* amorphous ternary oxide containing indium and gallium in a mole ratio of 1 to 1, In atom (bonded to 6 O at 2.10 to 2.45 Å), defect-free quenched configuration #5: r2SCAN (remark: such values missed their lab check, which had only other elements; a learned potential made the glass; the sign means little, as η is near 1) ¹¹⁵In quadrupole coupling C_Q (eQV_zz/h) -201 MHz, electric-field-gradient (EFG) asymmetry η 0.97
* aqueous conversion of [LaF2(OH)(H2O)5] (distorted square antiprismatic, singlet) to [LaF2(OH)(H2O)2] (trigonal bipyramidal, singlet), water gained or lost referenced to the liquid: ωB97M-V/SMD//B3LYP-D4 with no outer waters (remark: not checked against measurements) standard-state Gibbs free energy change (25 °C) -24.8 kJ mol⁻¹
* amorphous In-Ga-Zn oxide (In:Ga:Zn = 2:3:1), O atom (bonded to 3 In and 1 Ga; 2.79 Å from the defect) at an O vacancy with one H 3.4 Å away (charge -1; as H on metal; the missing O was bonded to 2 In, 1 Ga and 1 Zn; the metals nearest to the vacant site are In at 1.5 Å, In at 1.8 Å, In at 2.6 Å, In at 2.8 Å and Ga at 3.4 Å): HSE06 on r2SCAN geometries (remark: such values missed their lab check; a learned potential made the glass; metals trap two of the electrons, and in HSE06 such forms are almost never as stable as charge +1) ¹⁷O quadrupole coupling constant (C_Q) -3.62 MHz
* SiC (#216), primary C recoil, single 35.7 eV recoil along [-0.2 -1 -0.57] in a 184-atom cell at 0 K, 4-fold Si coordination, launched 29° from the vector to a bonded neighbour, initial line of flight passing 0.9 Å from the Si atom 1.6 Å ahead: RPBE on r2SCAN geometries (remark: not checked against measurements) E_stored (relaxed defect configuration) 5.94 eV
* the gas-phase dissociative ionization e⁻ + V(NtBu)Br3 → V(NtBu)Br2⁺ + Br + 2 e⁻: PBE0-D3(BJ)//ωB97X-D3(BJ) (remark: not checked against measurements) E_th (thermochemical, 0 K) 11.22 eV
* reaction HfCpCl3* → Hf(cyclo[CCHCHCHCH])Cl3* + H* on Hf/N-terminated HfN(100): rev-vdW-DF2 (remark: this method missed its lab check) barrier height from the adsorbed reactant to the transition state 1.00 eV, transition-state energy referenced to the vapor-phase reactant -2.48 eV
* clean (0001) surface of ruthenium, band of the C-H stretch of CH3 bonded to Ru and Si (the higher in wavenumber of 2 such; 2 modes per cell) at the reacting site before the step SiMe3* → SiMe2* + Me* (earlier: SiMe3(NMe2) dissociates at its bond to NMe2), supercell cross-section 1.0 nm²: rev-vdW-DF2 (remark: such values missed their lab check in r2SCAN+rVV10) intensity-weighted band centre (harmonic) 2936 cm^-1
* gaseous IrCp(CO)(PF3), name: carbonyl(cyclopentadienyl)(trifluorophosphine)iridium: binary-encounter-Bethe (BEB) theory on G0W0 levels//ωB97X-D3(BJ) (remark: not checked against measurements) total electron impact ionisation cross-section at 8 eV 0.0633 Å², total electron impact ionisation cross-section at 10 eV 0.790 Å², total electron impact ionisation cross-section at 12 eV 2.14 Å², total electron impact ionisation cross-section at 15 eV 4.42 Å², total electron impact ionisation cross-section at 20 eV 9.43 Å², total electron impact ionisation cross-section at 30 eV 17.6 Å²